Simulation summary

optB88-vdW//rev-vdW-DF2 run on the reaction MoCl4* + SiCl3* → MoCl3* + SiCl4* on Si-terminated Mo3Si(110) (remark: this method puts whole depositions too far uphill) finished: reaction energy (each species adsorbed separately) = 0.74 eV
RPBE on rescaled r²SCAN geometries run on cubic Cu (space group Fm-3m), Ag_Cu-O_i pair, 108-site cell, d_pair = 4.03 Å, 1 host neighbor in common, CN(O–Cu) = 6 (remark: not checked against measurements) finished: binding energy (positive if they attract) = 0.007 eV
HSE06 ΔSCF on r²SCAN+rVV10 geometries run on β-Si3N4 (0001) facet functionalized with NH2 at 6.0/nm² and NH at 6.0/nm², Si atom (in C3H9Si; bonded to 3 C, and to N of the surface) of the adsorbed product of the step N-H* + SiMe3Cl → N-SiMe3* + HCl, θ = 0.67 nm⁻² (remark: not checked against measurements; the product may have lower forms) finished: core-level Si 2p3/2 binding-energy shift (relative to Si bonded to 3 C and Cl in gaseous SiMe3Cl) = -2.34 eV
DD-RSH-CAM run on cubic Y2O3, substitutional C on the O site (CO) (remark: the host's gap may be too wide) finished: transition level above valence band (-1/-2) = 5.29 eV, transition level below conduction band (-1/-2) = 1.79 eV
r²SCAN ΔSCF on r²SCAN+rVV10 geometries run on Ru(0001) with one hcp-bound O atom per four top-layer Ru atoms (2×2 periodicity), F atom (bonded to B, and to Ru of the surface) of intact adsorbed BF3, θ = 0.99 nm⁻² (remark: not checked against measurements) finished: core-level F 1s binding-energy shift (relative to F bonded to B in gaseous BF3, after adding the adsorbate-free surface's work function) = -4.70 eV, initial-state part of the F 1s shift (relative to F bonded to B in gaseous BF3, after adding the adsorbate-free surface's work function) = -1.02 eV, final-state (screening) part of the F 1s shift (relative to F bonded to B in gaseous BF3, after adding the adsorbate-free surface's work function) = -3.68 eV
HSE06 run on α-quartz SiO2 (space group P3221), N on O's site next to N on O's site, charge +1, spin 1/2, about C1 symmetry, nucleus: Si with 3 O at 1.59 to 1.62 Å and 1 N at 1.85 Å, 2.79 Å from the atom with the most spin finished: net spin on the atom (in its Voronoi cell) = 0.003 electrons, net s spin on the atom (in its PAW sphere) = -0.002 electrons, net p spin on the atom (in its PAW sphere) = -0.004 electrons, net d spin on the atom (in its PAW sphere) = 0.002 electrons
rev-vdW-DF2 run on CH2C(C)N* → CH2CC* + N* on the Al-terminated Al3Ta(110) surface finished: C-N distance in the transition state (breaking bond) = 2.30 Å, magnitude of the transition state's imaginary frequency (rigid slab) = 302 cm-1, net Bader charge on the adsorbate in the transition state = -3.45 e, zero-point correction to the forward barrier = -0.09 eV
RPBE on r²SCAN+rVV10 geometries run on single Pt atom on freestanding pristine monolayer MoS2 in the 1H phase (remark: the same calculation in r2SCAN+rVV10 missed its lab check) finished: binding energy (at its deepest site, against the free atom, positive if bound) = 2.14 eV, energy relative to the free atom (at the transition state for passing through) = 2.96 eV
B2GP-PLYP-D3(BJ)//ωB97X-D3(BJ) run on appearance of Cl⁺ from gaseous MoO2Cl(NH2) under electron impact (co-products: MoO2(NH2) + 2 e⁻) (remark: not checked against measurements) finished: thermochemical threshold energy at 0 K = 17.31 eV
r2SCAN run on corundum-type Ga2O3, H interstitial (H_{i}), q = +1 finished: distance from H to O (the nearest O) = 0.99 Å, stretching force constant between H and O (the nearest O) = 35.9 eV/Å², distance from H to O (the 2nd nearest O) = 1.76 Å, stretching force constant between H and O (the 2nd nearest O) = -1.8 eV/Å², distance from H to Ga (the nearest Ga) = 2.11 Å, stretching force constant between H and Ga (the nearest Ga) = 3.3 eV/Å²
ωB97M-V//ωB97X-D3(BJ) run on gas-phase electron–BOBr collision process yielding the BO⁺ fragment ion, a neutral Br atom and 2 free electrons (remark: not checked against measurements) finished: thermochemical threshold energy at 0 K = 17.39 eV
harmonic transition-state theory on r²SCAN+rVV10//rev-vdW-DF2 run on step Ni(CH2CHCH2)* + H* → Ni* + CH3CHCH2* on the Al/Ni-terminated NiAl(110) surface (remark: the same calculation in rev-vdW-DF2 missed its lab check on barriers; the saddle is only one stage's, and another may be higher; DFT didn't follow the whole path) finished: log10 of the forward rate constant in s⁻¹ (200 °C, per site at unit coverages) = -2.1, log10 of the forward rate constant in s⁻¹ (300 °C, per site at unit coverages) = 0.3, log10 of the forward rate constant in s⁻¹ (400 °C, per site at unit coverages) = 2.0, log10 of the backward rate constant in s⁻¹ (300 °C, per site at unit coverages) = 9.6
scalar-relativistic r²SCAN run on isolated system of one neutral phosphorus atom and one neutral iridium atom, lowest-energy state found, classical scattering from the repulsive branch, P incident on Ir at rest, as a function of laboratory energy (remark: not checked against measurements) finished: nuclear stopping cross section (at 116 eV) = 108 eV Å², nuclear stopping cross section (at 348 eV) = 208 eV Å², nuclear stopping cross section (at 1161 eV) = 370 eV Å², nuclear stopping cross section (at 3483 eV) = 567 eV Å²
r²SCAN with a full core hole run on amorphous InGaZnO4 (cooled at 3 K/ps), O atom (neighbours Ga at 1.84 Å (which has 4 O), Ga at 1.86 Å (4 O), In at 2.18 Å (5 O)), defect-free, quenched sample 3, 1 eV broadening, energy scale calibrated to ZnO's measured peak (remark: such values missed their lab check; a learned potential made the glass) finished: onset of the O K-edge absorption (where the cross-section reaches 0.25 Mb) = 532.66 eV, centroid of the O K-edge absorption (over 528 to 548 eV) = 538.56 eV, peak energy of the O K-edge absorption (1st of 3 peaks) = 534.8 eV, peak energy of the O K-edge absorption (2nd of 3 peaks) = 536.5 eV, peak energy of the O K-edge absorption (3rd of 3 peaks) = 546.6 eV
HSE06 run on cubic BN, pair made of a N monovacancy and a H interstitial (V_{N}–H_{i}), most stable configuration of each charge state (remark: not checked against measurements) finished: relaxation volume (charge +1, Fermi level at the valence band top) = 2.2 Å³, relaxation volume (charge +1, Fermi level at the conduction band bottom) = 2.7 Å³, slope of the formation energy with tensile biaxial strain in the (001) plane (charge +1, Fermi level at the valence band top) = -86 meV/%, slope of the formation energy with tensile strain under uniaxial stress along [110] (charge +1, Fermi level at the valence band top, minimum over orientations) = -81 meV/%, slope of the formation energy with tensile strain under uniaxial stress along [110] (charge +1, Fermi level at the valence band top, maximum over orientations) = -5 meV/%
ωB97M-V//PBE0-D3(BJ) run on gas-phase reaction Si2H6 → SiH3SiH + H2 (remark: not checked against measurements) finished: reaction enthalpy at 298 K = 231.3 kJ/mol
r2SCAN run on amorphous 2:1:2 indium-gallium-zinc oxide, O atom (neighbours In at 2.10 Å (which has 6 O), Zn at 2.17 Å (5 O), In at 2.29 Å (5 O), In at 2.35 Å (4 O); 2.88 Å from the defect) at an O vacancy (charge +1; the missing O was bonded to 2 In and 2 Zn; nearest metals In at 2.3 Å, In at 2.3 Å, Zn at 2.7 Å, Zn at 3.1 Å and In at 3.7 Å) (remark: a learned potential made the glass; it may ionize in a larger cell; this form is never the stable one in HSE06) finished: net s spin on the atom (in its PAW sphere) = 0.008 electrons, net p spin on the atom (in its PAW sphere) = 0.039 electrons
ωB97M-V/SMD//B3LYP-D4 run on the aqueous cleavage of the Si-C bond of SiF3-CH3 (a cluster model of a low-k organosilicate) by F⁻, no further explicit waters, etchant at 1 mol/L, associative path (remark: this method missed its lab check; with so few waters the separated reactants lie too high, so the etchant seems too reactive) finished: electronic energy of the reactant complex relative to the separated reactants = -5.1 kJ/mol, electronic energy of the intermediate relative to the separated reactants (adduct) = -112.3 kJ/mol
PBE0-D3(BJ) run on the gas-phase reaction Ge(NEt2)4 → Ge(NEt2)3 + NEt2 finished: Ge-N distance to the leaving ligand in the reactant = 1.830 Å, total Wiberg-Mayer bond order to the leaving ligand = 0.82, relaxed force constant of the bond that breaks = 334 N/m, Bader charge on the leaving ligand in the reactant = -0.56 e, electronic dissociation energy to unrelaxed fragments = 330 kJ/mol
r2SCAN run on amorphous Ga-Zn oxide (Ga:Zn = 1:1), Zn atom (bonded to 5 O at 1.93 to 2.40 Å), defect-free, quenched sample 1 (remark: such values missed their lab check; a learned potential made the glass; the sign means little, as η is near 1) finished: quadrupole coupling C_Q of ⁶⁷Zn = 15.8 MHz, field-gradient asymmetry η = 0.91
rev-vdW-DF2 run on bare (-111)-oriented monoclinic HfO2 surface, ordered monolayer of the phosphonic acid C11H26NO3P (R-PO(OH)2 → RPO3H* + H*, R = 11-aminoundecyl, H* on a surface anion), 2.29 molecules/nm², 1 per cell (remark: not checked against measurements; protons moved, so the layer isn't quite the equation's product) finished: reaction energy per molecule (from the uncoated surface and the gas, negative if favourable) = -4.40 eV, reaction energy per area (from the uncoated surface and the gas, negative if favourable) = -10.1 eV/nm²
r²SCAN on r²SCAN+rVV10 geometries run on HfSiO4 glass, one triplet O2 molecule (remark: not checked against measurements; a learned potential made the glass; the search can miss sites where the gas takes an electron or reacts; in some cells the energy may include a settling of the glass) finished: barrier to permeation (highest point of the easiest path through the glass, relative to the free gas, median over 5 cells) = 1.58 eV, barrier to diffusion (highest point of the easiest path through the glass, relative to the lowest site, median over 5 cells) = 1.50 eV
ωB97X-D3(BJ) run on gaseous AsO2(OH)⁻, doublet, anion of: hydroxodioxoarsenic finished: zero-point energy = 0.521 eV, lowest harmonic wavenumber = 254 cm-1, highest harmonic wavenumber = 3838 cm-1
ωB97M-V//ωB97X-D3(BJ) run on intermediate in the gas-phase exchange of ligands between HfI4 and AlH3 to give HfHI3 and AlH2I, total spin 0, having both the existing and the new bonds (remark: not checked against measurements) finished: enthalpy at 298 K relative to the separated reactants = -110.4 kJ/mol